| Crystal | System | Theory | Remark | Tr(ε_static)/3 | Static dielectric constant along a | Static κ along the b axis | c-axis static κ |
|---|---|---|---|---|---|---|---|
| anatase-type TiO2 with Ti-site co-doping by 1 La and 1 P per 16 formula units | stress-free P1 cell, most stable atomic arrangement found, axes from the ideal anatase lattice (a ≤ b), evaluated for a single domain at 0 K with strain clamped | DFT (LDA) | the same calculation in r2SCAN+rVV10 missed its lab check; the cell is polar, so this may be a frozen ferroelectric's response | 37.0 | 39.5 | 46.1 | 25.2 |